Calculated properties

Ti<sub>10</sub>AlSb<sub>5</sub> in I422 by DFT-r2SCAN => total m<sub>s</sub> (with SOC) 0.92 μB per formula unit
CaRhGe in P2<sub>1</sub>/c by DFT-r2SCAN => Drude plasma energy ħΩ_p 2.48 eV, RMS Fermi velocity 3.83 ×10⁵ m/s, bulk resistivity × electron mean free path 32.6 ×10⁻¹⁶ Ω m², ħω_p,min 1.80 eV, max. plasma freq. 2.82 eV, product of resistivity and electron mean free path along the most favourable axis 26.1 ×10⁻¹⁶ Ω m²